Calculations on NaLi2Lu3S6 in C2/m, no. 12 with WC (remark: doubtful: it includes the strain energy of another functional's geometry) yield a LiLuS2–NaLuS2 mixing energy (R-3m endmembers as reference) of 10.53 meV/atom.